With DFT-r2SCAN, we obtain for a Si vacancy with added 3 H near the interface of HfO2/SiO2 on Si0.75Ge0.25(001) strained to Si (d = 3.1 Å into Si0.75Ge0.25, measured from interface 1 (SiO2 on the upper (001) face of Si0.75Ge0.25)) (remark: one site in one model; not checked against measurements) a binding energy (positive if bound) relative to 3 separate atoms of interstitial H 6.6 Å into the Si0.75Ge0.25 (Fermi level at the VBM of Si0.75Ge0.25) of 6.06 eV.